At the transition-state theory on r2SCAN+rVV10 (no better than guessing on published processes) level, the initial uptake of MoCl5 after the inhibitor 1-hexene (100 Pa; a layer with a one-molecule gap in each cell wherever it stays) on bare W(110) versus amorphous Si3N4 with 4.3 NH2 and 4.3 NH per nm² (precursor at 10 Pa) (remark: this method missed its lab check on sticking probabilities; first steps on ideal surfaces, not a film's selectivity; one patch of a glass that a learned potential made; the slab has a lower form; this approach missed its lab check on selectivity; uptake on Si3N4 may be too high; uptake on W(110) is rough) shows a log10 of the relative uptake rate on W(110) versus Si3N4 at 250 °C of 0.0 and a log10 of the relative uptake rate on W(110) versus Si3N4 at 400 °C of 0.1.